crystal  symmetry  theory  CIELAB lightness L*  redness (a*)  b* value  CIELAB chroma C*
tetragonal Sc₃Te  P4/mmm  r2SCAN  68  1  0.00  2
orthorhombic ordered ScSe₀.₂₅S₀.₇₅  Cmmm  r2SCAN  81  -7  41  42
orthorhombic Pt₂Zn₃  Fdd2  r2SCAN  77  4  6  8
trigonal Ba₂Au₆Ga  P-3m1  r2SCAN  81  -3  3  5